Calculated properties

RPBE ΔSCF on r2SCAN+rVV10 geometries predicts that a C atom (in CH3; bonded to 3 H, and to 3 W of the surface) of the adsorbed product of the step InMe3 → InMe2* + Me* on W(110), with half a layer of O in threefold hollows (2×1) (coverage 0.88 per nm²) (remark: not checked against measurements; the product may have lower forms) has a chemical shift ΔE<sub>b</sub> of the C 1s core level, vacuum-referenced by adding the adsorbate-free surface's work function, relative to C bound to 3 H and In in an isolated In(CH3)3 molecule of -0.43 eV.
r2SCAN+rVV10 predicts that initially clean amorphous InGaZnO<sub>4</sub> after adsorption of 12.0 HBr/nm² (in-plane supercell area: 1.16 nm2) (remark: a rebuilt layer, which a real surface needn't reach; one patch of a glass that a learned potential made) has a pre-modification mean Bader charge, lifted surface O bonded to 2 added H of -1.22 e and a mean Bader charge after the modification, lifted surface O bonded to 2 H of the added atoms of -1.23 e.
HSE06 on r2SCAN+rVV10 geometries predicts that polar orthorhombic (Pca21) HfO2 with Y on 6.25% of the cation sites and compensating vacancies on 1.56% of the O sites ((111) film at +1% biaxial strain, one quasi-random Hf30Y2O63 cell, uniform polarization reversal through the tetragonal structure) (remark: the tetragonal structure is distorted) has a computed bandgap energy (at the transition state) of 5.47 eV.
harmonic transition-state theory on rev-vdW-DF2 predicts that the reaction IrCl(CO)3* → Ir(CO)3* + Cl* on Ir(111) precovered with 7.8 Si per nm² (1.03 nm² cell) (remark: this method missed its lab check on clean surfaces' barriers; a bond is so stretched that an adsorbate may be little more than its pieces; it may split as it lands; the surface itself rearranges; may be too fast, as any rise to the separated fragments isn't counted) has a log10 k<sub>f</sub>(200 °C) in s⁻¹ of 12.4, a log10 k<sub>f</sub>(300 °C) in s⁻¹ of 12.4 and a log10 k<sub>f</sub>(400 °C) in s⁻¹ of 12.4.
r2SCAN+rVV10 gives the band of the torsion of CH3 bonded to C (3 modes per cell) at the reacting site after the step SiH3(NiPr2) → SiH3* + NiPr2* on pristine Mo(110) (slab model with a cell area of 1.1 nm²) (remark: the product may have lower forms) a band composition (share of the assigned motion) of 70 %.
r2SCAN+rVV10 predicts that a surface O atom (bonded to H and Al, and to Zr of the adsorbate; donating an H bond to O; level with the adsorbate-free surface's top heavy atom; one of 2 alike) beside intact adsorbed ZrCl4 on AlN(10-10) fully covered with Al-OH and N-H groups (one OH per top Al, one H per top N) (coverage 1.08 × 10¹⁴ cm⁻²) (remark: the surface is metastable, as it has a lower form) has a r(O-H) of 0.98 angstrom, a r(O-Al) of 1.77 angstrom, an oxygen–zirconium bond distance to the adsorbate of 2.26 angstrom and a donated H-bond length (H···O) of 1.93 angstrom.
r2SCAN on r2SCAN+rVV10 geometries gives the reaction Si-CH3 + HBr → Si-Br + CH4 of one molecule with one Si-CH3 bond in organosilicate glass (SiCOH) with one methyl group to each Si (modelled as Si22C22O33H66) (mean over 3 typical bonds) (remark: barely checked against measurements; the glass is a bond-switching model; probably about 0.2 eV too low, to judge by coupled cluster on molecules) a transition-state energy relative to the gas-phase molecule and pristine glass of 1.80 eV and a transition-state energy above the molecule's lowest state beside the bond of 1.77 eV.
LAK on r2SCAN geometries predicts that an O atom (bonded to 1 In and 2 Ga; 2.88 Å from the defect) at an O vacancy (charge +2; the missing O was bonded to 2 In and 1 Ga; nearest metals Ga at 2.0 Å, In at 2.3 Å, In at 2.5 Å, Ga at 2.7 Å and In at 3.0 Å) in amorphous indium-gallium oxide (2:1 In:Ga) (remark: such values missed their lab check; a learned potential made the glass) has an electric quadrupole coupling constant C_Q of the O-17 nucleus of 4.27 MHz.
r²SCAN predicts that an In atom (bonded to 6 O at 2.08 to 2.48 Å) in amorphous In-Ga oxide (In:Ga = 3:1) (defect-free, quenched sample 7) (remark: such values missed their lab check, which had only other elements; a learned potential made the glass) has a ¹¹⁵In quadrupole coupling C_Q (eQV_zz/h) of 268 MHz and a quadrupolar asymmetry of 0.88.
r2SCAN+rVV10 on rescaled rev-vdW-DF2 geometries gives substitutional Ag on a top-layer Si site of the Mo/Si-terminated tetragonal MoSi<sub>2</sub>(110) surface (remark: the same calculation in rev-vdW-DF2 missed its lab check on pure metals) an energy to replace one silicon atom with silver using the elemental solids as reservoirs of 0.77 eV.
r²SCAN predicts that the Co<sub>i</sub> defect in HfO<sub>2</sub> (space group Pca2<sub>1</sub>) has a shortest Co–O bond length, q = -3 of 1.99 angstrom.
r2SCAN on HSE06 geometries predicts that C on O's site next to Ga on Zr's site in monoclinic ZrO2 (space group P21/c) (charge 0, spin 1/2, on the O site with 3 Zr at a mean 2.09 Å, about C1 symmetry, nucleus: Ga with 3 O at 1.86 to 1.99 Å and 1 C at 1.92 Å, part of the defect, 1.92 Å from the atom with the most spin) (remark: this charge is never the stable one; the isotropic part lacks core polarization; in a test radical the isotropic part was over 25% off the all-electron value) has an A<sub>iso</sub>(⁶⁹Ga) of -160 MHz and a dipolar hyperfine coupling T(⁶⁹Ga) (A∥ = A<sub>iso</sub> + 2T) of 6.22 MHz.
rev-vdW-DF2 gives an isolated F atom adsorbed on the bare (10-10) facet of wurtzite ZnO (remark: the same calculation in r2SCAN+rVV10 missed its lab check on barriers) an E<sub>a</sub> for hopping along the fast-diffusion direction of 0.340 eV and an adatom migration barrier for hopping in the second most favourable direction of 1.705 eV.
optB88-vdW//rev-vdW-DF2 gives the reaction HfCp(NH)* → Hf(NH)* + (Cp)* on Hf/N-terminated HfN(100) (remark: this method puts whole depositions too far uphill) a ΔE<sub>r</sub> (each adsorbed species calculated separately) of 0.95 eV.
HISS gives interstitial Ta in alpha-Al2O3 (space group R-3c) (net spin 1 μB at charge +4 and 0 μB at charge +3) (remark: the same atoms are lower as another defect; an unsure charge correction; this method missed its lab check) a transition level (3+/4+) above E<sub>v</sub> of 4.36 eV and a transition level (3+/4+) below E<sub>c</sub> of 5.09 eV.
r2SCAN on rescaled PBEsol geometries gives an extra O atom in amorphous VN (begun with parallel moments, in one cell, at the highest saddle of the easiest endless path, with nearby atoms V 1.93, V 1.98, V 2.00 Å away, without zero-point energy) (remark: not checked against measurements; this functional tends to overestimate metals' moments; the magnetic state may change with the impurity at a site; the glass itself settled at a site, which makes this unsure; a most stable site has a host atom moved to another place, and a lower one may have been missed; for H in metallic glasses such barriers are mostly above the measured ones; a learned potential made the glass) an activation energy of the diffusion coefficient of 2.48 eV.